HSEsol gives the (010) surface plane of CdSnAsSb (space group Cc) (13.4 Å film) a theoretical band gap of 0.91 eV. hybrid DFT (HSE06) predicts that the (100) surface plane of Ca2Pd2Au3 (space group C2/m) (13.4 Å film) has a WF of 3.33 eV. DFT (r2SCAN) predicts that the (110) surface plane of Ta3W5 (space group P4/mmm) (9.0 Å film) has a surface energy γ of 3.23 J/m^2. DFT-PBEsol predicts that Co2NiAg (space group P4mm) has an elastic stiffness constant C12 of 99.04 GPa, an elastic stiffness constant C13 of 154.3 GPa, an elastic stiffness constant C33 of 233.4 GPa, an elastic stiffness constant C44 of 102.3 GPa, a largest atomic spin magnetic moment of 1.640 μ_B and a Poisson's ratio (Hill) of 0.319. DFT (r2SCAN) gives SiSO (space group I2_12_12_1) a bulk modulus B_0 of 35 GPa. r2SCAN+rVV10 predicts that TaNi2Al5 (space group I4/mmm) has a formation enthalpy of -0.49 eV/atom. DFT (r2SCAN) predicts that the neutral point defect K_i in K3BiAs6Se12 (space group P-3) (44-atom cell, from the pure elements) (remark: doubtful) has a defect formation energy of -0.21 eV. DFT-PBEsol gives the (100) surface plane of Ru3Ga2Al (space group Cmmm) (8.4 Å film) a surface energy γ of 2.19 J/m^2. DFT (r2SCAN) gives LaCuCdAs2 (space group P3m1) a theoretical widest DOS gap near the Fermi level E_F of 0.326 eV and a theoretical energy of the lowest unoccupied state relative to the highest occupied state of 0.326 eV. DFT (r2SCAN) gives Sc4BiTe3 (space group Cmmm) a density of states within about 0.4 eV of the Fermi energy of 0.702 states/eV per atom, a Hill shear modulus of 34.67 GPa, a Hill Young's modulus E_H of 88.43 GPa, a Poisson's ratio (Hill) of 0.275, a longitudinal wave velocity of the polycrystalline aggregate of 4.251 km/s and a shear sound speed (polycrystalline) of 2.368 km/s. DFT (r2SCAN) gives the (0001) surface plane of Y2Pt6Si (space group R-3m) (5.8 Å film) an average nearest-neighbor distance of 2.499 Å, a slab thickness between the outermost nuclei of 3.386 Å and a shortest interatomic distance of 2.372 Å. DFT (r2SCAN) gives the point defect H_O in AuOCl (space group R-3) (1 in 12) a substitution energy of 1.48 eV.